First-principles data

* cubic Al4ZnMgTe8 [F-43m]: GGA-PBEsol harmonic average of the effective mass of holes over crystal directions 0.409 mₑ, shear modulus (VRH average) 21.46 GPa, isotropic Young's modulus in the Voigt–Reuss–Hill (VRH) scheme 56.63 GPa, elastic stiffness constant C11 67.64 GPa, elastic stiffness constant C12 44.46 GPa
* monoclinic Zn3CdMg2O6 [Cm], -2.25% [001] uniaxial strain, lateral dimensions fixed: r2SCAN+D3(BJ) (remark: doubtful) harmonic average of the effective mass of holes over crystal directions 0.933 mₑ